First-principles data

A tin atom occupying a zinc lattice site next to a tin atom occupying a zinc lattice site in wurtzite zinc oxide (P63mc) (net charge +2 e) was studied in r²SCAN (remark: such values missed their lab check), where its initial-state chemical shift of the oxygen 1s binding energy for one atom 1.6 Å from the centre of the defect, referenced to the perfect lattice equals 1.33 eV, its oxygen 1s initial-state chemical shift in binding energy, referenced to the perfect lattice and averaged over the 3 atoms in the lower-valued of 2 distinct sets lying 2.6 Å from the centre of the defect equals 1.40 eV, its initial-state ΔEB(O 1s) w.r.t. perfect crystal (one atom at r = 2.6 Å from defect center, higher-valued of 2 site types at this r) equals 1.46 eV, its mean initial-state O 1s binding energy shift of 2 atoms at 3.3 Å from the defect centre, relative to the pristine crystal equals 1.58 eV and its mean initial-state O 1s binding energy shift of 2 atoms at 3.6 Å from the defect centre, relative to the pristine crystal equals 0.84 eV.
A fluorine atom occupying an oxygen lattice site next to a carbon atom occupying a silicon lattice site in low quartz (silica) (net charge +1 e) was studied in r²SCAN (remark: such values missed their lab check), where its initial-state chemical shift of the oxygen 1s binding energy for one atom 1.7 Å from the centre of the defect, referenced to the perfect lattice equals 3.02 eV, its initial-state O 1s core-level binding-energy shift relative to the perfect crystal (single atom 1.8 Å from the defect center, lower value of the 2 inequivalent sites at that distance) equals 3.00 eV, its initial-state ΔEB(O 1s) w.r.t. perfect crystal (one atom at r = 1.8 Å from defect center, higher-valued of 2 site types at this r) equals 3.11 eV, its initial-state chemical shift of the silicon 2p binding energy for one atom 2.7 Å from the centre of the defect, referenced to the perfect lattice equals 0.96 eV, its initial-state chemical shift of the silicon 2p binding energy for one atom 3.0 Å from the centre of the defect, referenced to the perfect lattice equals 1.64 eV and its initial-state O 1s core-level binding-energy shift relative to the perfect crystal (single atom 3.2 Å from the defect center, lower value of the 2 inequivalent sites at that distance) equals 0.80 eV.
Within r²SCAN, the oxygen self-interstitial in IGZO (P2/m) (net charge -2, row-wise ordering of Ga and Zn atoms) (remark: such values missed their lab check) is found to have an initial-state chemical shift of the oxygen 1s binding energy for one atom 3.3 Å from the centre of the defect, referenced to the perfect lattice of -0.37 eV, an initial-state O 1s core-level binding-energy shift relative to the perfect crystal (single atom 3.5 Å from the defect center, lower value of the 2 inequivalent sites at that distance) of -0.61 eV, an initial-state ΔEB(O 1s) w.r.t. perfect crystal (one atom at r = 3.5 Å from defect center, higher-valued of 2 site types at this r) of -0.40 eV and an initial-state chemical shift of the oxygen 1s binding energy for one atom 5.0 Å from the centre of the defect, referenced to the perfect lattice of -1.00 eV.
Within r²SCAN, Ga on Zr's site next to a vacancy of O in monoclinic ZrO2 (P21/c) (charge +1, on the O site with 3 Zr at 2.05 to 2.16 Å) (remark: such values missed their lab check) is found to have an initial-state ΔEB(O 1s) w.r.t. perfect crystal (one atom at r = 3.1 Å from defect center, higher-valued of 2 site types at this r) of 0.24 eV, an initial-state chemical shift of the oxygen 1s binding energy for one atom 3.2 Å from the centre of the defect, referenced to the perfect lattice of 0.20 eV, an initial-state O 1s core-level binding-energy shift relative to the perfect crystal (single atom 3.6 Å from the defect center, lower value of the 2 inequivalent sites at that distance) of 0.33 eV, an initial-state ΔEB(O 1s) w.r.t. perfect crystal (one atom at r = 3.6 Å from defect center, higher-valued of 2 site types at this r) of 0.42 eV, an initial-state chemical shift of the oxygen 1s binding energy for one atom 3.8 Å from the centre of the defect, referenced to the perfect lattice of 0.16 eV and an initial-state chemical shift of the oxygen 1s binding energy for one atom 3.9 Å from the centre of the defect, referenced to the perfect lattice of 0.25 eV.
Within r²SCAN, a gallium atom occupying an aluminum lattice site next to a fluorine atom occupying an oxygen lattice site in alpha-aluminum oxide (R-3c) (net charge +1 e) (remark: such values missed their lab check) is found to have an initial-state chemical shift of the oxygen 1s binding energy for one atom 2.0 Å from the centre of the defect, referenced to the perfect lattice of 0.88 eV, an oxygen 1s initial-state chemical shift in binding energy, referenced to the perfect lattice and averaged over the 2 atoms in the lower-valued of 2 distinct sets lying 2.1 Å from the centre of the defect of 0.70 eV, an initial-state ΔEB(O 1s) w.r.t. perfect crystal (one atom at r = 2.1 Å from defect center, higher-valued of 2 site types at this r) of 0.78 eV, an initial-state chemical shift of the oxygen 1s binding energy for one atom 2.8 Å from the centre of the defect, referenced to the perfect lattice of 0.49 eV, an initial-state chemical shift of the oxygen 1s binding energy for one atom 2.9 Å from the centre of the defect, referenced to the perfect lattice of 0.76 eV and an initial-state O 1s core-level binding-energy shift relative to the perfect crystal (single atom 3.2 Å from the defect center, lower value of the 2 inequivalent sites at that distance) of 0.46 eV.
Within r²SCAN, interstitial nitrogen in monoclinic hafnia (P21/c) (net charge +3 e) (remark: such values missed their lab check) is found to have an initial-state chemical shift of the oxygen 1s binding energy for one atom 2.9 Å from the centre of the defect, referenced to the perfect lattice of 0.56 eV, an initial-state O 1s core-level binding-energy shift relative to the perfect crystal (single atom 3.1 Å from the defect center, lower value of the 2 inequivalent sites at that distance) of 0.70 eV, an initial-state ΔEB(O 1s) w.r.t. perfect crystal (one atom at r = 3.1 Å from defect center, higher-valued of 2 site types at this r) of 1.01 eV, an initial-state chemical shift of the oxygen 1s binding energy for one atom 3.2 Å from the centre of the defect, referenced to the perfect lattice of 0.85 eV, an initial-state chemical shift of the oxygen 1s binding energy for one atom 3.3 Å from the centre of the defect, referenced to the perfect lattice of 0.99 eV and an initial-state chemical shift of the oxygen 1s binding energy for one atom 4.2 Å from the centre of the defect, referenced to the perfect lattice of 0.95 eV.
The oxygen self-interstitial next to a silicon atom occupying an indium lattice site in bixbyite indium(III) oxide (-1 charge state, on the indium site with 6 oxygen neighbors between 2.13 and 2.23 Å) was studied in r²SCAN (remark: such values missed their lab check), where its initial-state chemical shift of the oxygen 1s binding energy for one atom 3.2 Å from the centre of the defect, referenced to the perfect lattice equals -0.65 eV, its initial-state O 1s core-level binding-energy shift relative to the perfect crystal (single atom 3.5 Å from the defect center, lower value of the 2 inequivalent sites at that distance) equals -1.17 eV, its initial-state ΔEB(O 1s) w.r.t. perfect crystal (one atom at r = 3.5 Å from defect center, higher-valued of 2 site types at this r) equals -0.14 eV, its initial-state chemical shift of the oxygen 1s binding energy for one atom 3.8 Å from the centre of the defect, referenced to the perfect lattice equals -1.19 eV and its initial-state chemical shift of the oxygen 1s binding energy for one atom 4.0 Å from the centre of the defect, referenced to the perfect lattice equals -1.18 eV.
Within r²SCAN, a carbon atom occupying an oxygen lattice site next to a carbon atom occupying an oxygen lattice site in ordered Hf0.5Zr0.5O2 (Pc) (polar orthorhombic phase, alternating Hf and Zr (001) planes, charge state 0, at the O site coordinated by 2 Hf (2.12–2.24 Å) and 2 Zr (2.15–2.26 Å) and the O site coordinated by 2 Hf (2.13–2.25 Å) and 2 Zr (2.13–2.26 Å)) (remark: such values missed their lab check) is found to have an initial-state chemical shift of the oxygen 1s binding energy for one atom 3.7 Å from the centre of the defect, referenced to the perfect lattice of 0.18 eV, an initial-state chemical shift of the oxygen 1s binding energy for one atom 4.6 Å from the centre of the defect, referenced to the perfect lattice of 0.18 eV and an initial-state chemical shift of the oxygen 1s binding energy for one atom 5.1 Å from the centre of the defect, referenced to the perfect lattice of 0.18 eV.
A gallium atom occupying a tin lattice site next to a fluorine atom occupying an oxygen lattice site in tetragonal rutile tin dioxide (net charge 0 e) was studied in r²SCAN (remark: such values missed their lab check), where its mean initial-state O 1s binding energy shift of 2 atoms at 3.9 Å from the defect centre, relative to the pristine crystal equals 0.14 eV.
Sr on Ga's site in beta-Ga2O3 (C2/m) (charge -1, on the Ga site with 6 O at 1.94 to 2.07 Å) was studied in r²SCAN (remark: such values missed their lab check), where its initial-state O 1s core-level binding-energy shift relative to the perfect crystal (single atom 2.3 Å from the defect center, lower value of the 2 inequivalent sites at that distance) equals -1.38 eV, its initial-state O 1s core-level binding energy shift relative to the pristine crystal, averaged over 2 atoms at 2.3 Å from the defect center (higher value of 2 inequivalent site types at that distance) equals -1.20 eV, its initial-state O 1s core-level binding-energy shift relative to the perfect crystal (single atom 2.4 Å from the defect center, lower value of the 2 inequivalent sites at that distance) equals -0.92 eV, its initial-state O 1s core-level binding energy shift relative to the pristine crystal, averaged over 2 atoms at 2.4 Å from the defect center (higher value of 2 inequivalent site types at that distance) equals -0.84 eV and its initial-state chemical shift of the oxygen 1s binding energy for one atom 3.0 Å from the centre of the defect, referenced to the perfect lattice equals 0.11 eV.